Task: estimate the r²SCAN+rVV10 result for BeSbF5 (space group P21, No. 4).
Answer: cell volume per atom 14.2 Å3/atom